Simulation summary

scission of surface-bound W(OH)F4 into surface-bound WF4 and OH on W(110) by rev-vdW-DF2 -> W-O distance in the transition state (breaking bond) 2.76 Å, magnitude of the transition state's imaginary frequency (rigid slab) 26 cm-1, net Bader charge on the adsorbate in the transition state -1.56 e, zero-point correction to the forward barrier 0.00 eV